Computed values

When triclinic C10H8Br2F2N2Pd (P-1) (at 1 GPa) is calculated with rev-vdW-DF2 (remark: doubtful), the electron effective mass is 2.44 m_0.

We ran PBEsol on tetragonal Rb2CuBr7 (I4/mmm) and found that its electron effective mass is 0.16 m_0.

We ran rev-vdW-DF2 on monoclinic ScBr2I (C2/m) (+2.4% biaxial strain in the (001) plane, other dimensions held) (remark: doubtful) and found that its electron effective mass is 1.40 m_0.

When monoclinic HSbSe2 (C2/m) is calculated with rev-vdW-DF2, the electron effective mass is 0.33 m_0.

When n-butane (C4H10) (-2.4% biaxial strain in the (001) plane) is calculated with r²SCAN+D3(BJ) (remark: doubtful: two programs disagree under rVV10), the electron effective mass is 1.99 m_0.

Experimentally, Si3N4 (amorphous) has an electron mass of 0.5 m_e (film, approximate value). When gamma-Si3N4 (Fd-3m) (+1.6% uniaxial strain along [110], other dimensions held) is calculated with PBEsol, the electron effective mass is 0.38 m_0.

We ran mBJ on hexagonal SrHOCl (P63mc) (+2.25% biaxial strain in the (11-20) plane, other dimensions held) and found that its electron effective mass is 0.52 m_0.

When Sn2Mg2SSe3 (P3m1) is calculated with GLLB-SC, the electron effective mass is 0.56 m_0.

When triclinic PdPtSe2O6 (P-1) is calculated with LDA, the electron effective mass is 1.45 m_0.

In experiments on Kr (solid, Fm-3m) at ambient pressure, the electron mass is 0.5 m_e (from Wannier series of methyl iodide impurity, impurity absorption spectra). When cubic Kr (Fm-3m) (at 8 GPa) is calculated with r²SCAN, the electron effective mass is 0.35 m_0.

We ran TASK on tetragonal KSrP (P4/nmm) and found that its electron effective mass is 0.39 m_0.

When Y3ScIn4O12 (Pm) is calculated with r²SCAN+D3(BJ), the electron effective mass is 0.41 m_0.

We ran r²SCAN on MgCd2SSe2 (P3m1) and found that its electron effective mass is 0.22 m_0.

When monoclinic C8H7NO2 (P21) is calculated with HSE06+D3(BJ), the electron effective mass is 3.74 m_0.

When rhombohedral B2PAs (R3m) (+2.4% biaxial strain in the (10-10) plane, other dimensions held) is calculated with GFN1-xTB (tight binding), the electron effective mass is 0.42 m_0.

When m-LaNbO4 is calculated with HSE06 (remark: doubtful: the cell's symmetry or starting geometry may have kept it from a lower structure), the electron effective mass is 1.99 m_0.

We ran rev-vdW-DF2 on rhombohedral Sb2S2Se (R-3m) and found that its electron effective mass is 0.16 m_0.

We ran r²SCAN on cubic MgZn3Po4 (P-43m) and found that its electron effective mass is 0.03 m_0.

We ran TASK on C6H14F2N2O10Sn2 (P-1) (remark: doubtful) and found that its electron effective mass is 3.62 m_0.

When monoclinic Ag2CO3 (+2% uniaxial strain along [001], other dimensions held) is calculated with PBEsol (remark: doubtful: it relaxed to a cell whose proportions differ from the given one's by over 8%), the electron effective mass is 0.78 m_0.

When SiO2 (amorphous) is measured, the electron mass is 0.5 m_e (film, tunnelling effective mass, thermally grown thin oxide, Fowler-Nordheim tunnelling). We ran PBEsol on coesite (SiO2) (+2% biaxial strain in the (100) plane) and found that its electron effective mass is 0.47 m_0.

We ran LDA on CdHfN2 (P3m1) and found that its electron effective mass is 0.23 m_0.

We ran EV93 on rhombohedral Ga5Al3As8 (R3m) (+1% uniaxial strain along [11-20]) and found that its electron effective mass is 0.09 m_0.

Measurements on BaTiO3 (phase not stated) at ambient pressure find an electron mass of 10 m_e (smallest effective mass, slightly oxygen-deficient). When cubic BaTiO3 (Pm-3m) (at 8 GPa) is calculated with LDA, the electron effective mass is 0.53 m_0.